ωB97X-D3(BJ) run on the product complex of the gas-phase reaction SiCl(CH3)3 + Si(OH)3(Si(OH)3) → Si(CH3)3(Si(OH)3) + SiCl(OH)3, singlet; second reactant: a molecular model of an oxygen vacancy, which is an Si-Si bond; surface modeled: silica finished: interatomic distance R(Si-Cl) for the bond cleaved during the reaction = 4.46 Å, Mayer bond order for the silicon–chlorine bond that undergoes cleavage in the reaction = 0.00, length of the silicon–silicon bond that breaks during the reaction = 4.20 Å, Si–Si Mayer bond order (breaking bond) = 0.00, interatomic distance for the Si-Si bond made in the reaction = 2.33 Å, Si–Si Mayer bond order (bond formed in the reaction) = 0.88
ωB97X-D3(BJ) run on the transition state of the gas-phase reaction SiCl(CH3)3 + Si(OH)(CH3)(OSiH3)2 → Si(CH3)(OSiH3)2(OSi(CH3)3) + HCl, singlet path; second reactant: a molecular model of a silanol beside a methyl; surface modeled: a low-k organosilicate finished: bond-breaking Si···Cl distance = 2.38 Å, Mayer bond order of the breaking Si–Cl bond = 0.70, bond-breaking H···O distance = 0.99 Å, Mayer bond order of the breaking H–O bond = 0.81, forming Si–O bond length = 2.04 Å, BO_Mayer(Si–O) of the forming bond = 0.49
ωB97X-D3(BJ) run on MoOCl₄ + SiH(CH₃)₃ → MoH(O)Cl₃ + SiCl(CH₃)₃ (gas-phase ligand exchange) finished: length of the new silicon–chlorine bond in the second reaction product = 2.08 Å, MBO(Si–Cl) for the new bond in the second product = 1.09, partial atomic charge of silicon in the second product (Hirshfeld method) = 0.39 e
ωB97X-D3(BJ) run on gaseous SiCl2Br⁻, singlet, anion of: bromodichlorosilyl radical finished: distance from the silicon centre to a ligand chlorine atom = 2.180 Å, Si–Br separation = 2.375 Å, Br–Si–Cl angle = 97 deg, Cl–Si–Cl valence angle = 97 deg
B3LYP-D4/C-PCM run on transition state in the aqueous cleavage of the Si-Cl bond of SiCl(OH)2-Cl by OH⁻, 3 further explicit waters, etchant at 1 mol/L, direct path with no adduct; at this point: Si-O forms, Si-Cl breaks and 3 H transfers finished: d(Si–Cl) for the bond to the leaving group = 2.246 Å, modulus of the imaginary frequency ωi = 168 1/cm, forming Si–O bond distance = 2.228 Å, angle between the forming bond and the leaving-group bond = 172 deg
ωB97X-D3(BJ) run on reaction of SiHCl₃ with Si₂H₆ to form SiH₃SiHCl₂ and SiH₃Cl in the gas phase finished: Si–Cl bond distance (reacting bond, first reactant) = 2.03 Å, Mayer bond order of the first reactant's reacting silicon–chlorine bond = 1.22, Si partial charge in the first reactant (Hirshfeld scheme) = 0.35 e, Si-Si bond length (reacting bond, second reactant) = 2.33 Å, bond order (Mayer) of the second reactant's Si-Si bond involved in the reaction = 0.95, Hirshfeld charge q(Si) at the reaction centre of the second reactant = 0.2 e
ωB97X-D3(BJ) run on the transition state of the gas-phase reaction SiCl3(CH2CH2CH3) + SiH3OSiOSiH3 → SiCl(OSiH3)2(SiCl2(CH2CH2CH3)), singlet path; second reactant: a molecular model of a twofold Si, which is a silylene; surface modeled: silica finished: bond-breaking Si···Cl distance = 2.15 Å, Mayer bond order of the breaking Si–Cl bond = 0.94, Si–Si distance of the bond being formed = 2.57 Å, MBO of the forming Si–Si bond = 0.66, forming Si–Cl bond length = 2.89 Å, BO_Mayer(Si–Cl) of the forming bond = 0.19
ωB97X-D3(BJ) run on precursor complex in the gas-phase ligand metathesis of RhCl(PF₃)₂ with SiH₃N(CH₃)₂ yielding Rh(N(CH₃)₂)(PF₃)₂ and SiH₃Cl, 2S+1 = 1 finished: separation of the silicon and chlorine atoms between which the reaction forms a bond = 3.06 Å, bond order (Mayer) of the Si–Cl bond formed on going from reactants to products = 0.10
ωB97X-D3(BJ) run on transition state of the gas-phase oxidative addition MoCp2 + SiH2Cl2 → Mo(SiH2Cl)Cp2Cl, triplet pathway finished: bond-breaking Si···Cl distance = 2.65 Å, Mayer bond order of the breaking Si–Cl bond = 0.28, forming Mo–Si bond length = 2.49 Å, BO_Mayer(Mo–Si) of the forming bond = 0.78, forming Mo–Cl bond length = 2.61 Å, BO_Mayer(Mo–Cl) of the forming bond = 0.68
ωB97X-D3(BJ) run on reactant complex (RC) for SiCl(CH₃)₃ + HOSiH₂OSiH₂OH → Si(CH₃)₃(OSiH₂OSiH₂OH) + HCl in the gas phase, singlet; second reactant: a molecular model of a pair of neighbouring silanols; surface modeled: silica finished: interatomic distance R(Si-Cl) for the bond cleaved during the reaction = 2.12 Å, Mayer bond order for the silicon–chlorine bond that undergoes cleavage in the reaction = 0.92, interatomic distance R(H-O) for the bond cleaved during the reaction = 0.97 Å, Mayer bond order for the hydrogen–oxygen bond that undergoes cleavage in the reaction = 0.91, separation of the silicon and oxygen atoms between which the reaction forms a bond = 3.71 Å, bond order (Mayer) of the Si–O bond formed on going from reactants to products = 0.03
ωB97X-D3(BJ) run on TS of the ligand exchange SiCl₄(g) + BH₃(g) → SiHCl₃(g) + BH₂Cl(g), reaction path with 2S+1 = 1 finished: bond-breaking Si···Cl distance = 2.27 Å, Mayer bond order of the breaking Si–Cl bond = 0.69, bond-breaking B···H distance = 1.27 Å, Mayer bond order of the breaking B–H bond = 0.54, forming Si–H bond length = 1.71 Å, BO_Mayer(Si–H) of the forming bond = 0.42
ωB97X-D3(BJ) run on reactant complex (RC) for WCl₅ + Si(NH₂)₄ → W(NH₂)Cl₄ + SiCl(NH₂)₃ in the gas phase, doublet; second reactant: a molecular model of an amino group; surface modeled: silicon nitride finished: separation of the silicon and chlorine atoms between which the reaction forms a bond = 3.48 Å, bond order (Mayer) of the Si–Cl bond formed on going from reactants to products = 0.05
ωB97X-D3(BJ) run on gas-phase TS connecting the reactants SiCl(CH₃)₃ and SiF(OSiH₃)₃ with the products SiF(CH₃)₃ and SiCl(OSiH₃)₃, singlet path; second reactant: a molecular model of a fluoride; surface modeled: silica finished: bond-breaking Si···Cl distance = 2.74 Å, Mayer bond order of the breaking Si–Cl bond = 0.32, bond-breaking Si···F distance = 1.72 Å, Mayer bond order of the breaking Si–F bond = 0.70, forming Si–F bond length = 1.84 Å, BO_Mayer(Si–F) of the forming bond = 0.52
ωB97X-D3(BJ) run on gaseous SiCl(NCO)⁻, doublet, anion of: chloro(isocyanato)silicon finished: Si–Cl separation = 2.214 Å, Si–N separation = 1.814 Å, Cl–Si–N angle = 96 deg
ωB97X-D3(BJ) run on TS of the ligand exchange SiHCl₃(g) + SiH₂I₂(g) → SiHCl₂I(g) + SiH₂ClI(g), reaction path with 2S+1 = 1 finished: bond-breaking Si···Cl distance = 2.53 Å, Mayer bond order of the breaking Si–Cl bond = 0.49, bond-breaking Si···I distance = 2.53 Å, Mayer bond order of the breaking Si–I bond = 0.84, forming Si–I bond length = 2.52 Å, BO_Mayer(Si–I) of the forming bond = 0.88
ωB97X-D3(BJ) run on the gas-phase ligand exchange Ni(tmeda)Cl2 + SiH2Cl2 → NiH(tmeda)Cl + SiHCl3, tmeda: tetramethylethylenediamine finished: length of the new silicon–chlorine bond in the second reaction product = 2.03 Å, MBO(Si–Cl) for the new bond in the second product = 1.22, partial atomic charge of silicon in the second product (Hirshfeld method) = 0.35 e